First-principles data

According to EAM (force field), the (0001) face of dhcp copper (film 10.4 angstroms in thickness) has a surface energy of 1.2 J/m2. In the lab, Cu (Fm-3m) shows a mean surface energy of 1.7 J/m² (solid-vapor).

According to r2SCAN+rVV10, a film, in (001) orientation, of lead(II) sulfide (ca. 12 Å thick, outermost lead exchanged for tin) has an electron affinity of 3.5 eV.

According to PBE, the (010) face of M'-yttrium tantalate (film 10.8 angstroms in thickness) has an ionization energy of 7.4 eV.

According to SCAN, orthorhombic barium hydride (remark: doubtful: it includes the strain energy of another functional's geometry) has a formation energy of -0.6 eV/atom. Experimentally, it has a formation enthalpy of -40.9 kcal/mol (298 K).

According to PBEsol, the (100) face of ordered Hf₀.₈Ti₀.₂C (C2/m) (film 13.9 angstroms in thickness) has a density of states within about 0.2 eV of the Fermi level of 0.348 states/eV per atom.

At the LDA level, In2 S2 Te1 (Imm2) shows a density of states within about 0.4 eV of the Fermi level of 0.134 states/eV per atom and an energy of mixing from In2Te3 and In2S3 in the Imm2 structure of 10.89 meV/atom.

According to HSE06@PBE, the (001) face of alpha-cristobalite germania (film 7.2 angstroms in thickness) has a computed smallest direct gap of 4.088 eV. As measured, bulk GeO2 (rutile, P42/mnm) has a band gap of 4.68 eV.

According to HSEsol, CaAgP (P-62m) (remark: doubtful: the step to a band edge, which was taken from another method's bands, may not hold here) has a computed band gap of 0.0 eV.

At the PBEsol level, an ultrathin sheet of ordered W₀.₅Mo₀.₅Se₂ (C2/m) (2-layer-thick film) shows an electron affinity of 3.9 eV.

At the MACE-MPA-0 (machine-learned potential) level, Au1 Cu1 In1 Sn1 (P3m1) shows a volume of 21 Å³/atom.

According to RPBE, zincblende gallium arsenide (remark: doubtful: the gap is so narrow that the bands may be crossed or inverted) has a computed band gap of 0.0 eV. When it is measured, the band gap is 1.42 eV (sphalerite, 298 K).

At the PBE level, the (11-20) surface of Mo3CrN4 (P-6m2) (4.2 Å film) (remark: doubtful) shows a density of states within about 0.2 eV of the Fermi level of 0.489 states/eV per atom.

According to PBE+D4, the (010) face of ordered In₀.₅Ga₀.₅Sb (Cm) (film 11.4 angstroms in thickness) (remark: doubtful) has a density of states within about 0.2 eV of the Fermi level of 0.423 states/eV per atom.

According to PET-OMat-S (machine-learned potential), ordered AlP₀.₄As₀.₆ (I4̄m2) has a volume of 22 Å³/atom.

At the HSEsol level, the (100) face of ordered AlP₀.₅As₀.₅ (Pmn2₁) (film 9.9 angstroms in thickness) shows a computed band gap of 1.5 eV.

According to r²SCAN, the (101̄0) face of NiAs-type chromium antimonide (film 7.0 angstroms in thickness) has a density of states within about 0.2 eV of the Fermi level of 0.344 states/eV per atom and a largest spin moment on one atom of 3.297 μB.